Zr4C2AsSe (P-6m2, hexagonal) by HSE06 → density of states within about 0.4 eV of the Fermi energy 0.311 states/eV per atom
TiAl3 intermetallic (I4/mmm, tetragonal) by r2SCAN+D3(BJ)+SOC → density of states within about 0.4 eV of the Fermi energy 0.349 states/eV per atom
Hf6ZrCN6 (R3m, rhombohedral), neutral carbon antisite on the nitrogen site (C_N) (site 2 of 6), 56 atoms per supercell by OFR2 → density of states within about 0.4 eV of the Fermi energy 0.278 states/eV per atom
Ta5Ru6Cu (Immm), (001) surface, 6.6 Å film by rev-vdW-DF2 → density of states within about 0.2 eV of the Fermi energy 0.918 states/eV per atom
CaYPd4Al2 (P-6m2), (11-20) surface, 4.3 Å film by SevenNet-0 (machine-learned potential) → surface energy 1.1 J/m²
Ga5Al2P3As4 (P1, triclinic), substitutional tin on the aluminum site (Sn_Al) (next to 4 As), 1 out of 4 by HSE06 (remark: doubtful: it includes the strain energy of another functional's geometry) → substitution energy 2.3 eV
Zr3Mn2Zn intermetallic (P4/mmm, tetragonal) by LDA (remark: doubtful: it includes the strain energy of another functional's geometry) → heat of formation -0.1 eV per atom
Nb2NiSi2 (niobium nickel silicide) (Immm, orthorhombic) by r²SCAN → heat of formation -0.8 eV per atom
BaSrAl4S4Se4 (C222, orthorhombic) by r²SCAN → calculated band gap 3.9 eV
Cu8GaSi2 (Immm) by GGA-PBEsol → cell volume per atom 12 A^3/atom
Sr2MgV2O8 (strontium magnesium vanadium oxide) (R-3m, rhombohedral) by DD-r2SCANH → calculated band gap 6.3 eV
Hf5Te8 (hafnium telluride) (C2/m, monoclinic) by MACE-MPA-0 (machine-learned potential) → compression modulus 48 GPa
NiTeS, neutral sulfur-site vacancy (V_S) in a sheet, 36 atoms per supercell, pure elements as reference by GGA-PBEsol → E_form 0.5 eV
Cr2Se2ClI (Pmm2, orthorhombic), freestanding sheet, 2-layer slab by HSE06 → calculated band gap 0.5 eV
Pt2Se3Te (P2/m, monoclinic), substitutional arsenic on the tellurium site (As_Te), 1 out of 4 by rVV10 → substitution energy 0.1 eV
Hf6MnP2 (hafnium manganese phosphide) (P-62m, hexagonal) by GGA-PBEsol → density of states within about 0.4 eV of the Fermi energy 0.807 states/eV per atom, spin polarization near E_F 0.53 %, max. atomic spin moment m_s 0.736 μ_B
Pd3NiSb8 (palladium nickel antimonide) (R-3, rhombohedral), (0001) face, slab thickness = 7.4 Å by PBEsol+DMFT → calculated band gap 0.0 eV
ZrSSe (Pnma, orthorhombic) by revTPSS (remark: doubtful: it includes the strain energy of another functional's geometry) → heat of formation -1.4 eV per atom
Sc6Zn5Sn intermetallic (Cmmm, orthorhombic), (010) face, slab thickness = 21.3 Å by PET-MAD-S 1.6 (machine-learned potential) → surface energy 1.6 J/m²
Pt2SnSb3 (platinum tin antimonide) (Pm, monoclinic), neutral platinum-site vacancy (V_Pt) (next to 4 Sb and 2 Sn), 24 atoms per supercell by r²SCAN → mean outward relaxation of the nearest neighbours around the defect -0.065 Å, largest displacement magnitude among host-lattice atoms 0.149 Å
Cs2TeI6 (Fm-3m, cubic), neutral iodine-site vacancy (V_I), 36 atoms per supercell by HSE06 → calculated maximum gap around the Fermi energy 1.174 eV, calculated ε(lowest unoccupied) − ε(highest occupied) 1.174 eV, total magnetization of the cell 1 μ_B, max. atomic spin moment m_s 0.403 μ_B; vs observed: undoped Cs2TeI6 (Fm-3m): optical gap 1.59 eV (approximate, UV-visible diffuse reflectance)
A15 Nb3Pt, substitutional gallium on the niobium site (Ga_Nb), 1 out of 24 by HSE06 → density of states within about 0.4 eV of the Fermi energy 0.714 states/eV per atom
La2AgSi (lanthanum silver silicide) (P21/m, monoclinic) by PET-MAD-S 1.6 (machine-learned potential) → lowest zone-center optical phonon frequency (negative if imaginary) 55.20 cm⁻¹
Hf2VS4Te2, N substituting for S (next to 1 Hf and 2 V) in a sheet, 1 in 12 by r²SCAN → density of states within about 0.4 eV of the Fermi energy 0.263 states/eV per atom, spin polarization near E_F 60.21 %, total magnetization of the cell 4.242 μ_B, max. atomic spin moment m_s 1.575 μ_B
CsZnAs (cesium zinc arsenide) (P-6m2, hexagonal), (11-20) face, slab thickness = 6.3 Å by r2SCAN+SOC → surface energy 0.4 J/m²
Ca3PBr2Cl (P4/mmm) by vdW-DF2 → compression modulus 38 GPa
Ti2Mn3PdCd2 intermetallic (Fmmm, orthorhombic) by PBEsol+DMFT → maximum long-time d-shell magnetic moment in the paramagnetic phase 2.210 μ_B, maximum equal-time d-shell moment 2.824 μ_B
Zr3O (P6322), Co substituting for Zr, 1 in 18 by HSE06 → substitution energy 1.3 eV
CoCu3In6 (P3m1), (11-20) surface, 6.7 Å film by r2SCAN+rVV10 → density of states within about 0.2 eV of the Fermi energy 0.528 states/eV per atom
Pb2Cd2S3Te (Cm, monoclinic) by r²SCAN → m_e* 0.27 m_e
Mg3PdGa2Al3 intermetallic (P-62m, hexagonal), (10-10) face, slab thickness = 11.9 Å by r²SCAN (remark: doubtful) → WF 4.1 eV
NiHfAs2 (nickel hafnium arsenide), (100) slab, thickness ≈ 10 Å, indices referred to the ordered cell, Bi substituted for the outermost As by MS-B86bl → WF 3.8 eV